DFT results

1. clean Cu(111), reaction [C5H7O2]* + HfCp(NMe2)3 → NMe2* + [C5H7O2]Hf(C5H5)(NMe2)2* (HfCp(NMe2)3 = (cyclopentadienyl)tris(dimethylamido)hafnium) at a full inhibitor layer of acetylacetone (enol) (bound by Hacac → C5H7O2* + ½ H2; 2.7 per nm²), 1.48 nm² supercell: r2SCAN+rVV10 (remark: an unconfirmed saddle) atoms-in-molecules (AIM) charge of the reacting Cu atom at the transition state 0.21 e, atoms-in-molecules (AIM) charge of the reacting O atom at the transition state -1.28 e, atoms-in-molecules (AIM) charge of the reacting Hf atom at the transition state 2.40 e, atoms-in-molecules (AIM) charge of the reacting N atom at the transition state -1.09 e